[PET-OMAD-S (machine-learned potential)] GaAlAsN [Cm, monoclinic]: ΔE_mix vs. P3m1 GaAlN2 and P3m1 GaAlAs2 = 158.7 meV per atom